With DD-PBE0 on HSE06 geometries, we obtain for Si on Al's site next to Zn on Al's site in alpha-Al2O3 in R-3c (charge +1, spin 1/2, about C1 symmetry) a N↑ − N↓ summed over all Al atoms of -0.02 electrons, a N↑ − N↓ summed over all O atoms of 0.88 electrons, a N↑ − N↓ summed over all Si atoms of 0.00 electrons and a N↑ − N↓ summed over all Zn atoms of 0.13 electrons.